First-principles data

Q: What does LDA give for Nb2WTe6 in C2/m?
A: The calculated electronic band gap is 0.00 eV.

Task: estimate the PBEsol+DMFT result for zirconium vanadium chromium carbide (ZrV2CrC4) in R3m, no. 160 (on the lattice of ZrNb2CrC4).
Answer: calculated electronic band gap 0.00 eV

Task: estimate the PBEsol+SOC result for intermetallic YRu2Cd3 in P6/mmm, no. 191.
Answer: calculated electronic band gap 0.00 eV

Q: What does r2SCAN give for ZrTiS2 in Pmma?
A: The calculated electronic band gap is 0.00 eV.